Simulation summary

| formula | symmetry | system | functional | remark | result |
|---|---|---|---|---|---|
| H6NiSr | #166 | - | DFT (r2SCAN) | - | volume 9.4 A^3/atom |
| In2GaAlAs4 | P3m1 | - | hybrid DFT (HSE06) | - | theoretical energy gap 0.68 eV |
| Ca5Mg | P4/mmm | - | DFT (r2SCAN) | - | density of states within about 0.4 eV of the Fermi energy 0.989 states/eV per atom |
| P2Sc3Se2 | #12 | - | DFT (r2SCAN) | - | crystallographic density Dx 3.802 g/cm³; average nearest-neighbour interatomic distance 2.659 angstrom; a-axis length 12.53 angstrom; b 3.765 angstrom; unit-cell parameter c 6.662 angstrom; ∠(a, c) of the conventional cell 99.65 degrees |
| Al4NAs3 | Amm2 | +1% biaxial strain in the (010) plane | DFT (PBEsol) | - | energy difference ΔE with respect to the unstrained lattice 1.718 meV/atom; average of the two in-plane principal stresses (tension taken as positive) 1.430 GPa |
| Al2CuNi | #187 | - | MACE-MPA-0 (machine-learned potential) | - | lowest optical-branch frequency at the BZ center (negative for an imaginary mode) 108.8 cm⁻¹ |
| ordered Hg0.25Zn0.75Te0.5S0.5 | #8 | - | DFT (PBEsol) | - | enthalpy of formation -0.42 eV/atom |
| ordered Ga0.25Al0.75P0.75Sb0.25 | #25 | - | GFN1-xTB (tight binding) | - | volume 22.5 A^3/atom |
| AuCu5In2 | #139 | - | optPBE-vdW | - | density of states within about 0.2 eV of the Fermi energy 0.295 states/eV per atom |
| Al3CuNbTa | #160 | -1% uniaxial deformation along [1-100] | hybrid DFT (HSE06) | - | energy difference ΔE with respect to the unstrained lattice 1.546 meV/atom; axial stress under uniaxial loading (tensile positive) -3.156 GPa |
| Au4V | #139 | +3% equibiaxial strain in (001) | DFT (LDA) | - | density of states within about 0.2 eV of the Fermi energy 0.632 states/eV per atom; energy difference ΔE with respect to the unstrained lattice 12.30 meV/atom; average of the two in-plane principal stresses (tension taken as positive) 3.749 GPa |
| N5Ti4 | #87 | - | DFT (LDA) | - | volume 9.7 A^3/atom |
| Nb2Si | #194 | fixed Hf2Si cell | hybrid DFT (HSE06) | - | density of states within about 0.2 eV of the Fermi energy 0.731 states/eV per atom |
| Ca2F6Zn | #164 | - | hybrid DFT (HSE06) | - | theoretical min. direct gap 7.722 eV |
| Mo2Se6Ti | #156 | -0.5% equibiaxial strain in (0001) | GFN1-xTB (tight binding) | doubtful: it relaxed to a cell whose proportions differ from the given one's by over 8% | volume 19.7 A^3/atom |
| InGa4P3As2 | I-4m2 | - | mBEEF | - | hole eff. mass (directional harmonic avg.) 0.188 m0 |
| Al3AsGaN3 | #8 | P = 4 GPa | DFT (LDA) | - | density of states within about 0.2 eV of the Fermi energy 0.089 states/eV per atom |
| ordered CuS0.25Se0.25Te0.5 | #156 | +1% equibiaxial strain in (10-10) | hybrid DFT (HSE06) | - | volume 21.3 A^3/atom |
| In2Ge2ScGaS6 | C2 | - | DFT (r2SCAN) | - | hole eff. mass (directional harmonic avg.) 0.476 m0 |
| PtSe6Sn2 | #162 | +1.5% biaxial strain in (0001), no Poisson relaxation | DFT (LDA) | without LO-TO splitting | highest-frequency Γ mode without LO–TO splitting 229 cm⁻¹ |
| PbRh10Sn | #12 | - | DFT (PBEsol) | - | lowest optical-branch frequency at the BZ center (negative for an imaginary mode) 75.57 cm⁻¹ |
| AsLaZn | #156 | - | vdW-DF-C09 | - | volume 22.5 A^3/atom |
| Ca3O4Pt | #139 | - | DFT (r2SCAN) | - | theoretical energy gap 2.36 eV |
| N5Nb4V | #38 | - | WC | - | density of states within about 0.2 eV of the Fermi energy 0.148 states/eV per atom |